Calculated properties

When tricarbonyl(trimethylenemethane)ruthenium adsorbed on a full inhibitor layer of aniline (bound by aniline → C6H6N* + ½ H2; 2.0 per nm²), less one molecule per cell, on clean W(110) (simulation cell cross-section 1.48 nm²) is calculated with r2SCAN+rVV10 (remark: not checked against measurements; the adsorbed molecule has taken so much charge that it has all but reacted), the adsorption energy of the intact molecule, negative when bound is -6.15 eV.